1. Nb4Co3Ni3Al2 in Pm: HSE06 heat of formation -0.12 eV per atom
2. SnAl$_4$SiS$_2$ in #82: PBEsol+D3(BJ) (remark: doubtful: it includes the strain energy of another functional's geometry) heat of formation -0.29 eV per atom
3. Zn$_{12}$ScHfY$_2$ in #187: rSCAN (remark: doubtful: it includes the strain energy of another functional's geometry) heat of formation -0.30 eV per atom
4. GaPd$_2$Mn in #225: r2SCAN heat of formation -0.60 eV per atom [experimental value: formation enthalpy = -218 kJ/mol, or -0.565 eV/atom (L21)]